r²SCAN gives BaSrCu4 (space group Immm) a cell volume per atom of 23.3 Å³ per atom.